Q: What does B3LYP-D4/C-PCM give for the second transition state in the aqueous cleavage of the Ge-Ge bond of GeH(GeH3)(OH)-GeH3 (a cluster model of germanium) by OH⁻ (3 further explicit waters, etchant at 1 mol/L, associative path; at this point: Ge-Ge breaks)?
A: The length of the Ge–Ge bond to the leaving group is 3.112 Å and the unsigned wavenumber of the imaginary mode is 55 cm^-1.

Q: What does r2SCAN with semicore states give for an O atom (bonded to 3 Ga at 1.88 to 1.96 Å) in a-InGaO (In:Ga = 1:5) (sample 1, generated by quenching, no defect introduced) (remark: such values missed their lab check; a learned potential made the glass)?
A: The ¹⁷O quadrupolar coupling constant C_Q is -2.94 MHz.

Task: estimate the ωB97X-D3(BJ) result for gaseous PHBr⁻ (singlet, anion of: bromohydridophosphorus).
Answer: stockholder (Hirshfeld) charge on P -0.55 e, stockholder (Hirshfeld) charge on H -0.08 e and stockholder (Hirshfeld) charge on Br -0.37 e

Task: estimate the r2SCAN result for InAs (F-43m) with Bi on 6.25% of the As sites (1.1×10²¹ cm⁻³) (periodic array of neutral dopants, at the undoped r2SCAN+rVV10 lattice, no spin-orbit coupling) (remark: not checked against measurements).
Answer: VBM shift upon doping, with host-core alignment 0.116 eV, fraction of spectral weight preserved at the valence band edge 93 %, proportion of the VBM wavefunction residing on Bi 11 %, ΔEC on doping (host-core aligned) 0.047 eV, unfolded spectral weight of the conduction band minimum 98 % and Bi contribution to the conduction band minimum 2.2 %

Task: estimate the PBEsol (partly with r2SCAN force constants) + T-matrix and Boltzmann transport result for substitutional In on the B site (InB) in zinc blende BP (electrically neutral) (remark: the same calculation in r2SCAN missed its lab check; rough, as it's largely extrapolated to long waves; from a small supercell, whose images affect the defect strongly).
Answer: phonon heat conductivity for 1 × 10²¹ defects per cubic centimeter at 300 K 38.6 W/m-K

Q: What does PBE0-D3(BJ) give for gaseous Ti(C5Me5)(OMe)3?
A: The molecular dipole is 1.41 D, the highest occupied molecular orbital eigenvalue, ε_HOMO is -6.17 eV, the calculated HOMO/LUMO gap, ΔEH-L is 5.64 eV, the zero-point vibrational energy is 913.7 kJ/mol, the S° at T = 298 K is 678 J/(mol K) and the harmonic IR peak position of the most intense band is 2993 cm^-1.

Task: estimate the r2SCAN result for N at the Σ5 (210)[001] symmetric tilt grain boundary in fcc Cu (1.17 solute atoms per nm²) (remark: this method missed its lab check).
Answer: min. E_seg, E(most stable segregation site) − E(most stable site in bulk Cu) -0.78 eV

Task: estimate the LAK on r2SCAN geometries result for a Zn atom (neighbours O at 1.99, 1.99 and 2.00 Å; H at 1.59 Å; nearest metal Zn at 2.69 Å; 1.59 Å from the defect) at an O vacancy holding two H (charge 0; as two H on metals; the missing O was bonded to 1 Ga and 3 Zn; nearest metals Zn at 1.7 Å, Zn at 1.9 Å, Zn at 2.5 Å, Ga at 3.1 Å and In at 3.4 Å) in non-crystalline InGaZnO₄ (remark: such values missed their lab check; a learned potential made the glass).
Answer: ⁶⁷Zn C_Q -20.0 MHz and quadrupole asymmetry parameter η 0.29